Calculations on a (100)-oriented surface of As3 Ba3 In1 [No. 62] with r2SCAN+rVV10 yield an ionization potential (IP) of 2.84 eV.